Task: estimate the r2SCAN+rVV10 result for atomic N adsorbed on bare tetragonal W2N(001), of the β-Mo2N type (adsorbate loading of 0.68 per nm²) (remark: the surface is metastable, as it has a lower form).
Answer: shortest bond from adsorbate N to surface W 1.96 Å